Calculated properties

Q: What does DFT (r2SCAN) give for tetragonal CuPtLaGe2 (space group I-4m2, No. 119)?
A: The mean Bader charge (La) is 1.59 e, the mean Bader charge (Pt) is -1.08 e, the mean Bader charge (Cu) is -0.03 e and the mean Bader charge (Ge) is -0.24 e.

Q: What does DFT (r2SCAN) give for hexagonal Be2Mn (space group P63/mmc, No. 194)?
A: The mean Bader charge (Mn) is -0.11 e.

Q: What does r2SCAN+rVV10 give for CaMgPBr (space group R-3m)?
A: The mean Bader charge (Ca) is 1.51 e, the mean Bader charge (Mg) is 1.61 e, the mean Bader charge (P) is -2.34 e and the mean Bader charge (Br) is -0.79 e.

Task: estimate the DFT (r2SCAN) result for orthorhombic AlRu3La3 (space group Cmcm, No. 63).
Answer: mean Bader charge (La) 1.21 e, mean Bader charge (Ru) -1.62 e and mean Bader charge (Al) 1.22 e

Task: estimate the r2SCAN+rVV10 result for cubic CdPbCs2Br6 (space group Fm-3m, No. 225).
Answer: mean Bader charge (Cs) 0.88 e, mean Bader charge (Pb) 1.20 e, mean Bader charge (Cd) 1.09 e and mean Bader charge (Br) -0.67 e

Task: estimate the DFT (r2SCAN) result for orthorhombic VHfB2 (space group Amm2, No. 38).
Answer: mean Bader charge (Hf) 1.47 e, mean Bader charge (V) 0.89 e and mean Bader charge (B) -1.18 e

Q: What does DFT (r2SCAN) give for tetragonal SnTiAu2 (space group P4/mmm, No. 123)?
A: The mean Bader charge (Au) is -0.75 e, the mean Bader charge (Ti) is 1.38 e and the mean Bader charge (Sn) is 0.12 e.

Q: What does r2SCAN+rVV10 give for triclinic OsKH2Br8 (space group P-1, No. 2)?
A: The mean Bader charge (K) is 0.87 e, the mean Bader charge (Os) is 1.28 e, the mean Bader charge (H) is 0.21 e and the mean Bader charge (Br) is -0.32 e.

Q: What does DFT (r2SCAN) give for trigonal TiCaSeO6 (space group P-31c, No. 163)?
A: The mean Bader charge (Ca) is 1.68 e, the mean Bader charge (Ti) is 2.34 e, the mean Bader charge (Se) is 2.95 e and the mean Bader charge (O) is -1.16 e.

Task: estimate the DFT (r2SCAN) result for Sc4PdCu3 (space group P4/mmm).
Answer: mean Bader charge (Sc) 1.52 e, mean Bader charge (Pd) -1.65 e and mean Bader charge (Cu) -1.48 e

Task: estimate the DFT (r2SCAN) result for La7CoPt4 (space group Cm).
Answer: mean Bader charge (La) 1.29 e, mean Bader charge (Co) -1.55 e and mean Bader charge (Pt) -1.87 e

Task: estimate the r2SCAN+rVV10 result for CsTl2BiI6 (space group R3).
Answer: mean Bader charge (Cs) 0.84 e, mean Bader charge (Tl) 0.59 e, mean Bader charge (Bi) 1.22 e and mean Bader charge (I) -0.54 e

Q: What does r2SCAN+rVV10 give for monoclinic C5H6AgNO3 (space group P21, No. 4)?
A: The mean Bader charge (Ag) is 0.67 e, the mean Bader charge (C) is 0.72 e, the mean Bader charge (O) is -1.24 e, the mean Bader charge (N) is -1.32 e and the mean Bader charge (H) is 0.13 e.

Task: estimate the DFT (r2SCAN) result for monoclinic GaCaTeO5 (space group C2/c, No. 15).
Answer: mean Bader charge (Ca) 1.66 e, mean Bader charge (Ga) 1.92 e, mean Bader charge (Te) 2.90 e and mean Bader charge (O) -1.29 e

Q: What does DFT (r2SCAN) give for monoclinic Au5Cu2Pd5 (space group C2/m, No. 12)?
A: The mean Bader charge (Pd) is 0.00 e, the mean Bader charge (Cu) is 0.40 e and the mean Bader charge (Au) is -0.16 e.

Task: estimate the DFT (r2SCAN) result for monoclinic V2K4O5Se2 (space group C2/m, No. 12).
Answer: mean Bader charge (K) 0.85 e, mean Bader charge (V) 2.05 e, mean Bader charge (O) -1.09 e and mean Bader charge (Se) -1.03 e